First-principles data

Fe2CoPd [Imm2], on the lattice of Fe2CoNi by DFT (LDA) → total magnetic moment per atom 1.55 μB per atom
tetragonal Ge₂HfNbO₆ [I4mm, no. 107], at 6 GPa by DFT (r2SCAN) → volume per atom 12.8 Å^3/atom
CaAg2ZrTe4 [Cmm2] by DFT (PBE) → theoretical bandgap 0.30 eV
cubic YHg [Pm3̄m, no. 221] by DFT (r2SCAN) → mean Fermi speed 5.057 10⁵ m/s
Cu3In3Sb2 [Pmm2] by DFT (PBEsol) (remark: doubtful: it includes the strain energy of another functional's geometry) → heat of formation 0.12 eV atom⁻¹
monoclinic CrTiCN [Pm, no. 6] by optB86b-vdW (remark: doubtful: it includes the strain energy of another functional's geometry) → heat of formation -0.88 eV atom⁻¹
KMgBO3 [P63/mmc] by PBE0@PBE → theoretical minimum direct band gap 6.859 eV
monoclinic GeSiAs₂O [Cc, no. 9] by DFT (PBEsol) → direction-averaged hole mass m_h (harmonic mean) 0.495 mₑ
trigonal SnSi₄C₅ [P3m1, no. 156], [0001] axis strained uniaxially by +2% by HSE06@PBE → theoretical bandgap 1.67 eV
rhombohedral Li₂Sb₂O₃Te₃ [R3, no. 146] by DFT (PBEsol) → electronic DOS in a window of about ±0.2 eV centered on the Fermi energy 0.101 states/eV per atom
tetragonal SnSiO₄ [I4̄, no. 82] by DFT (PBEsol) (remark: doubtful) → direction-averaged hole mass m_h (harmonic mean) 4.945 mₑ
trigonal YScAl₂O₆ [P3̄m1, no. 164], in the YLuAl₂O₆ lattice by mBJ → theoretical bandgap 5.21 eV
orthorhombic GeTi₂O₆ [C222, no. 21] by DFT (PBE) (remark: doubtful) → conduction-band effective mass 1.59 mₑ
trigonal Cd₄Hg₄Te₇Se [P3m1, no. 156], +1.6% equibiaxial strain in (101̄0) by Stillinger-Weber (force field) → strain energy per atom 3.744 meV atom⁻¹, mean in-plane stress σ_∥ (positive = tensile) 1.127 GPa
orthorhombic TiTaWMo [Cmm2, no. 35], +0.8% equibiaxial strain in (010) by DFT (LDA) → volume per atom 15.8 Å^3/atom
Pt2CuAl6 [I4/mmm], -0.75% biaxial strain in the (001) plane by EAM (force field) → strain energy per atom 0.361 meV atom⁻¹, mean in-plane stress σ_∥ (positive = tensile) -0.408 GPa